Computed values

SCAN gives AlGaIn2O6 (space group P-6m2, #187) (under uniaxial strain of -1.6% in the [0001] direction) (remark: doubtful) a hole eff. mass (directional harmonic avg.) of 1.868 mₑ.

rev-vdW-DF2 gives BGa2InN4 (space group P3m1, #156) a hole eff. mass (directional harmonic avg.) of 0.463 mₑ.